Simulation summary

orthorhombic AgAs3Ca2Cu4 (C222, No. 21), substitutional Se impurity at the As site (Se_As) (4-fold site), sublattice concentration 1/9
functional: PET-OMat-S (machine-learned potential)
ΔE_sub: -0.14 eV